Computed values

| formula | space group | system | theory | remark | magnetic moment per atom [μ_B/atom] |
|---|---|---|---|---|---|
| Ti<sub>3</sub>Co<sub>5</sub> intermetallic | Im-3m, no. 229 | - | DFT (PBEsol) | - | 0.29 |
| CoNiIn intermetallic | P3m1, no. 156 | +3% (0001) biaxial strain | LAK | - | 0.65 |
| Fe<sub>8</sub>Co<sub>7</sub>Ni intermetallic | P4/mmm, no. 123 | +1% (001) biaxial strain | DFT (PBE) | - | 2.19 |
| Mn4O3S3 | R32 | -1.5% biaxial strain in the (0001) plane | DFT (PBE) | - | 0.00 |
| ErNb intermetallic | P-6m2, no. 187 | - | DFT (PBEsol) | - | 1.31 |
| MnPS<sub>3</sub> | C2/m, no. 12 | - | RPBE | not the ground state | 0.99 |
| Co<sub>3</sub>Ir intermetallic | P4/mmm, no. 123 | cell parameters taken from Co<sub>3</sub>Cu | DFT (PBE) | - | 1.01 |
| MnNi3Al2 | I4/mmm | I4/mmm order with 67% unlike pairs | LAK | - | 0.90 |
| Y2AuNiO6 | P21/c | - | r2SCAN meta-GGA | - | 0.10 |
| VSnS<sub>3</sub>Se | P2<sub>1</sub>/m, no. 11 | ε_[001] = -0.75%, uniaxial | PBE+D3(BJ) | - | 0.14 |
| Mg2CuO3 | Immm | -1.6% uniaxial strain along [010] | DFT (PBE) | - | 0.11 |
| full-Heusler Co2ZrGa | Fm-3m | - | DFT-LDA | - | 0.06 |
| RuCoSi2 | P21 | -3% biaxial strain in the (001) plane | WC | - | 0.00 |
| CuCoFeF<sub>6</sub> (copper cobalt iron fluoride) | P321, no. 150 | - | r2SCAN meta-GGA | - | 0.27 |
| LaTiAl<sub>2</sub>O<sub>6</sub> (lanthanum titanium aluminum oxide) | I-42m, no. 121 | - | DFT (PBE) | - | 0.10 |
| NbV | Pm-3m | - | PBE+SOC | doubtful | 0.00 |
| Fe<sub>4</sub>SbP | P4mm, no. 99 | - | DFT (PBE) | - | 0.00 |
| SrMnSi (strontium manganese silicide) | P4/nmm, no. 129 | cell parameters taken from CaMnSi | r2SCAN meta-GGA | - | 0.82 |
| GaVTe<sub>4</sub> (gallium vanadium telluride) | P-6m2, no. 187 | - | DFT-LDA | doubtful: the cell's symmetry or starting geometry may have kept it from a lower structure | 0.14 |
| CoAgCu intermetallic | P3m1, no. 156 | [11-20]–[0001] shear strain: +4.5% | DFT (PBEsol) | - | 0.00 |
| LuMn<sub>5</sub> intermetallic | P6/mmm, no. 191 | cell parameters taken from LuNi<sub>5</sub> | r2SCAN meta-GGA | - | 1.67 |
| MnNbC<sub>2</sub> (manganese niobium carbide) | Amm2, no. 38 | - | PW91 | - | 0.24 |
| MnTe (manganese telluride) | P6<sub>3</sub>/mmc, no. 194 | at a pressure of 4 GPa | WC | - | 0.78 |
| VReS₃Se | #156 | on the lattice of SnReS3Se | r2SCAN+rVV10 | - | 0.24 |
| Y<sub>6</sub>CoBr<sub>10</sub> (yttrium cobalt bromide) | P-1, no. 2 | ε_[100] = -1%, uniaxial | DFT (PBEsol) | doubtful: the cells may differ in a second way, such as a distortion that only some of them made, so their differences needn't come from the stated change | 0.03 |
| CuAu-I-type PtMn | - | - | SCAN | - | 0.00 |
| Fe<sub>3</sub>Pt<sub>3</sub>Pd<sub>2</sub>Ni<sub>4</sub> intermetallic | Pmm2, no. 25 | [010]–[100] shear strain: +3.38% | DFT (PBE) | - | 1.15 |
| La<sub>2</sub>NiO<sub>4</sub> (lanthanum nickel oxide) | I4/mmm, no. 139 | - | DFT (PBEsol) | - | 0.12 |
| Ba<sub>2</sub>RuNbO<sub>6</sub> (barium ruthenium niobium oxide) | P4/mmm, no. 123 | uniaxial [110] strain of +3%, laterally clamped | LAK | - | 0.11 |
| Ba2CdOsO6 | Fm-3m | - | WC | - | 0.20 |
| VMoS2Se2 | P-6m2 | - | DFT-LDA | - | 0.06 |
| SrFeCO<sub>2</sub> | P4/mmm, no. 123 | ferromagnetic order | DFT-LDA | - | 0.34 |